DFT results

According to r2SCAN+rVV10, Cd2MgTe3 (space group Imm2) has an energy of formation of -0.69 eV per atom.
According to hybrid DFT (HSE06), rocksalt BaTe (space group Fm-3m) has a net moment of 0.00 μB per atom.
At the DFT (r2SCAN) level, the (101) surface plane of anti-ThCr2Si2-type BiGd2O2 shows a work function of 3.43 eV.
At the r2SCAN+DMFT at 600 K with a fixed double counting level, Fe8GaHf3 (space group R3m) shows a daylight transmittance of a metal's 10 nm film by DMFT of 18 %, a paramagnet's gap in DMFT's optics of 0.0 eV, a weight of the conductivity under 0.5 eV by DMFT, as a share of the bands' of 93 %, an absorption coefficient at 5000 nm by DMFT of 28.0 per μm, a reflectance at 5000 nm by DMFT of 84 % and a solar absorptance of a flat surface by DMFT of 36.7 %.
According to DFT (r2SCAN), Pd5Se2 (space group C2/c) has a resistivity at 300 K of 107.4 μΩ cm.
At the DFT (r2SCAN) level, LuO4Y (space group Cm) shows a density of 7.22 g/cm³, an energy above competing phases of 15 meV/atom and a cohesive energy of 6.48 eV/atom.
According to DFT (r2SCAN), N2OTi6 (space group P42/mnm) has an energy of formation of -1.62 eV per atom.
At the r2SCAN, harmonic level, K2PdTe2 (space group Immm) shows a lowest optical phonon at Γ (negative if imaginary) by r2SCAN of 50 cm⁻¹, a highest phonon at Γ without the LO shift by r2SCAN of 192 cm⁻¹, a lowest phonon among the waves that double the cell (negative if imaginary) by r2SCAN of 16 cm⁻¹, a most imaginary phonon (negative, or 0 if there is none) by r2SCAN of 0 cm⁻¹, a top of the phonon spectrum by r2SCAN of 200 cm⁻¹ and a mean phonon frequency by r2SCAN of 104 cm⁻¹.
At the DFT (r2SCAN) level, Ca2Ge3O8 (space group C2/m) shows a bulk modulus of 148 GPa.
According to r2SCAN+DMFT at 600 K with a fixed double counting, AlFe2Mo (space group Fm-3m) has a daylight transmittance of a metal's 10 nm film by DMFT of 10 %, a paramagnet's gap in DMFT's optics of 0.0 eV, a weight of the conductivity under 0.5 eV by DMFT, as a share of the bands' of 79 %, an absorption coefficient at 5000 nm by DMFT of 25.0 per μm, a reflectance at 5000 nm by DMFT of 83 % and a solar absorptance of a flat surface by DMFT of 35.5 %.
At the r2SCAN+rVV10 level, Ta3Be2 (space group P4/mbm) shows a density of 13.33 g/cm³, an energy above competing phases of -3 meV/atom, a cohesive energy of 6.75 eV/atom and a states at Fermi level of 0.69 per eV per atom. When Ta3Be2 (P4/mbm) is measured, the density is 13.27 g/cm³ (X-ray density).
According to DFT (r2SCAN), the (130) surface of Hf4ZnN2 (space group Cmcm) has a work function of 3.73 eV.
According to hybrid DFT (HSE06), stannite CdCu2S4Sn (space group I-42m) has a lattice thermal conductivity in its best direction at 300 K by the Boltzmann equation in HSE06 of 6.75 W/(m K).
At the r2SCAN with the gap of HSE06, with independent particles level, AlCNSi (space group P3m1) shows a highest principal long-wave refractive index of 2.26 and an energy of the single oscillator that stands for its dispersion of 9.0 eV.
At the DFT (r2SCAN) level, Pd shows a shear modulus of 58 GPa and a Young's modulus of 156 GPa. Measurements on it find a shear modulus of 43 GPa (polycrystal) and a Young's modulus of 115 GPa (fcc, 293 K, static).
At the DFT (r2SCAN) level, Ca3MnO4 (space group C2/m) shows a bulk modulus of 125 GPa.
According to hybrid DFT (HSE06), As3Sr2Zn2 (space group C2/m) has a lattice thermal conductivity in its best direction at 300 K by the Boltzmann equation in HSE06 of 2.76 W/(m K).
At the DFT (r2SCAN) level, the (110) surface plane of B2CCo2Y (space group I4/mmm) shows a surface energy of 1.81 J/m².
At the fully quasi-harmonic phonons in HSE06 (with r2SCAN's k-mesh correction) level, F2Zn (space group Pbcn) shows a mean linear thermal expansion at 300 K in the full quasi-harmonic approximation by HSE06 of 12.0 10⁻⁶/K. In the lab, F2Zn (P42/mnm) shows a linear thermal expansion coefficient of 9.8 10⁻⁶/K.
According to perturbation theory (r2SCAN), Bi3S6Sc (space group R-3) has an electronic permittivity, as AMSET was given it of 9.3.
According to DFT (r2SCAN), L12 Mn3Ge (space group Pm-3m) has a net moment of 0.00 μB per atom. In the lab, Mn3Ge (D0_22, I4/mmm) shows a saturation moment per atom of 0.23 μB (298 K, composition Mn3.4Ge).
According to r2SCAN+U, As2Mg5O10 (space group P-1) (spin-paired calculation) has a volume of 11.8 Å³ per atom.
At the an optimally tuned hybrid (PBE-based) level, O6Ra4Zr (space group R-3c) shows a tuned share of exact exchange at short range of 23.6 % and a spread of the Wannier function that it's tuned on of 1.75 Å².
According to r2SCAN, with independent particles, BaZnIn (space group Pnma) has a film's extinction coefficient k at 193 nm of 1.52 and a film's refractive index n at 193 nm of 0.61.